{"formula": "Ir₃Co₅", "sg": "Cmmm, No. 65", "xc": "r2SCAN", "V/N [Å3/atom]": 12.5}
{"formula": "NpY₃K₃Se₈", "sg": "R-3m, No. 166", "xc": "r2SCAN+rVV10", "V/N [Å3/atom]": 30.4}